Simulation summary

α-strontium metasilicate
functional: r2SCAN with the gap of HSE06, with independent particles
largest principal static electronic refractive index n(0): 1.62
oscillator energy in the single-oscillator model of refractive index dispersion: 13.1 eV

ZrGe<sub>2</sub>O<sub>6</sub> in No. 136
functional: r2SCAN+rVV10
calculated E<sub>g</sub>^dir: 3.23 eV

ZrNiIn in P-62m
functional: r²SCAN
total magnetic moment per atom: 0.0 μB/atom

Cd<sub>4</sub>ZnTe<sub>5</sub> in No. 160
functional: strained cells' levels (r2SCAN, without spin-orbit coupling)
electron deformation potential: 5.2 eV

Sr<sub>4</sub>TeSe<sub>3</sub> in No. 160
functional: r2SCAN+rVV10
total magnetic moment per atom: 0.0 μB/atom

Cs<sub>3</sub>ReO<sub>4</sub> in No. 121
functional: rev-vdW-DF2
crystallographic density D<sub>x</sub>: 5.71 g/cm3
energy above the lowest-energy combination of other phases: -20 meV atom⁻¹

(CH<sub>3</sub>NH<sub>3</sub>)<sub>2</sub>CdI<sub>4</sub> in No. 64
functional: HSE06+D3
total magnetic moment per atom: 0.0 μB/atom

Y<sub>4</sub>GaN<sub>3</sub> in No. 194
functional: r²SCAN
E<sub>form</sub>: -1.6 eV atom⁻¹

Mg<sub>3</sub>HgS<sub>4</sub> in No. 31
functional: r²SCAN
K<sub>0</sub>: 59 GPa

pyrite-type MgTe2 in Pa-3
functional: r²SCAN
E<sub>form</sub>: -0.7 eV atom⁻¹

BaZnBe2O4 in P-62c
functional: r²SCAN
E<sub>form</sub>: -2.6 eV atom⁻¹

Al<sub>4</sub>SiO<sub>8</sub> in No. 12
functional: HSE06
total magnetic moment per atom: 0.0 μB/atom

Pb<sub>3</sub>SnTe<sub>4</sub> in No. 166, temperature: 600, bands: hse06, carriers: holes, doping: 19
functional: phonons at Γ and the response to a field (r2SCAN+rVV10)
static dielectric constant ε<sub>s</sub> (AMSET input): 547.3
effective POP energy: 15 meV

SmRhSn in No. 189
functional: r²SCAN
middle principal plasma frequency normalised by the highest: 0.64
flat-surface solar absorptance: 49 %
T<sub>vis</sub> (daylight, 10 nm thick film): 21 %
plasmonic FOM (−Re ε/Im ε) at 633 nm: 0.00
power reflection coefficient at 633 nm: 49 %
reflectivity difference ΔR between polarisations at λ = 633 nm: 4 points

Mg<sub>3</sub>In<sub>2</sub>Se<sub>6</sub> in No. 146
functional: HSE06
calculated E<sub>g</sub>^dir: 2.00 eV

MgZnGe<sub>2</sub>As<sub>4</sub> in No. 82
functional: r2SCAN+rVV10
phononic thermal conductivity κ<sub>ph</sub> parallel to the crystallographic a axis at 300 K from the BTE at the r2SCAN level: 13.58 W/m-K
b-axis κ<sub>l</sub> at T = 300 K obtained by solving the BTE with the r²SCAN functional: 13.58 W/m-K
c-axis phonon thermal conductivity κ<sub>ph</sub> at T = 300 K (Boltzmann transport equation, r²SCAN meta-GGA): 14.12 W/m-K
thermal-conductivity-weighted median phonon mean free path at 300 K from r2SCAN BTE calculations: 188.0 nm
isotropic average of the lattice thermal conductivity tensor at 300 K without isotopic disorder (phonon Boltzmann equation, r2SCAN meta-GGA): 14.05 W/m-K
proportion of heat-carrying phonon scattering due to four-phonon interactions in an r2SCAN BTE calculation at 300 K: 9.7 %

Cu<sub>2</sub>CdSiSeS<sub>3</sub> in No. 8, temperature: 300, mass of: Cu, mass: 107.9
functional: Boltzmann equation in r2SCAN, with Cu's mass set to 107.9
coherence fraction κ<sub>C</sub>/(κ<sub>P</sub> + κ<sub>C</sub>) at 300 K from r2SCAN BTE calculations with one element's mass modified: 3.01 %
four-phonon contribution to the total scattering rate of heat-carrying phonons at 300 K with one element's mass modified (BTE, r2SCAN): 15.2 %
mean free path above which phonons carry half of the heat at 300 K (Boltzmann transport equation, r²SCAN, altered mass for one element): 95.1 nm
a-axis lattice thermal conductivity κ<sub>lat</sub> at 300 K with mass substitution on one element (r2SCAN, phonon BTE): 3.45 W/m-K
r2SCAN lattice thermal conductivity κ<sub>lat</sub> in the b direction at 300 K from the Boltzmann transport equation with one element's mass altered: 3.17 W/m-K
r²SCAN Boltzmann transport lattice thermal conductivity κ<sub>lat</sub> along c at 300 K with an artificial mass for one element: 3.04 W/m-K

Be<sub>2</sub>TeS in No. 122
functional: HSE06
atomic volume: 18 Å³ per atom

Ca<sub>2</sub>Ho<sub>3</sub>Se<sub>6</sub> in No. 12
functional: r2SCAN+rVV10
reflectivity difference ΔR between polarisations at λ = 633 nm: 2 points

Zn<sub>5</sub>Te<sub>4</sub>Se in No. 160
functional: r²SCAN
atomic volume: 27 Å³ per atom

Ca2NbO4 in Pbam
functional: r²SCAN
crystallographic density D<sub>x</sub>: 4.38 g/cm3
energy above the lowest-energy combination of other phases: 75 meV atom⁻¹

K<sub>2</sub>Cd(CO<sub>3</sub>)<sub>2</sub> in No. 166
functional: optB86b-vdW
atomic volume: 13 Å³ per atom

α-Ti in P63/mmc
functional: linear response in r2SCAN
dimensionless e-ph coupling constant: 0.56
lab value: electron–phonon coupling constant 0.38 (empirical, from tunnelling, Tc and specific heat)

VMo4Si3 in I4/mcm, (411) surface
functional: r²SCAN
surface formation energy: 2.6 J m⁻²

AlB2-type magnesium diboride in No. 191, (10-13) surface
functional: PBEsol
vacuum work function: 4.4 eV

majindeite (Mg<sub>2</sub>Mo<sub>3</sub>O<sub>8</sub>)
functional: Boltzmann equation in r2SCAN+U
κ<sub>C</sub>/(κ<sub>P</sub> + κ<sub>C</sub>) at T = 300 K (r2SCAN+U phonon BTE): 1.90 %
ratio of maximum to minimum directional lattice thermal conductivity at 300 K from the Boltzmann transport equation with r2SCAN+U: 1.87
lattice thermal conductivity along the least conductive direction at 300 K (BTE, r2SCAN+U): 12.07 W/m-K
r2SCAN+U BTE mode-averaged phonon linewidth normalized by frequency at 300 K: 0.80 %
average lattice thermal conductivity at 300 K (r2SCAN+U): 19.1 W/m-K

Fe<sub>7</sub>GaAl<sub>4</sub> in No. 8, (010) surface
functional: r²SCAN
surface formation energy: 1.9 J m⁻²

Zn<sub>3</sub>BeSe<sub>4</sub> in No. 121
functional: r²SCAN
total magnetic moment per atom: 0.0 μB/atom

MgTi2O4 in Cmcm
functional: r2SCAN+rVV10
spin polarization P of the electric current (P < 0 for minority spin): 0.00 %
root-mean-square Fermi speed ⟨v_F²⟩^(1/2): 2.66 10⁵ m/s
ħω_p (minimum over directions): 1.01 eV
resistivity–mean free path product: 23.1 10⁻¹⁶ Ω m²
ρ<sub>0λ</sub> along the optimal transport axis: 14.8 10⁻¹⁶ Ω m²
worst-axis ρλ product: 97.7 10⁻¹⁶ Ω m²

Al2(CN2)3 in R-3c
functional: r²SCAN
maximum directional lattice thermal conductivity at 300 K from the Boltzmann transport equation with r2SCAN: 18.45 W/m-K

half-Heusler hafnium nickel stannide in No. 216
functional: HSE06
calculated E<sub>g</sub>^dir: 1.50 eV
calculated fundamental gap including spin–orbit effects: 0.40 eV
lab value: band gap 0.22 eV (half-Heusler, approximate, undoped)

ditantalum silicide (Ta<sub>2</sub>Si) in No. 140, (211) surface
functional: r²SCAN
vacuum work function: 4.4 eV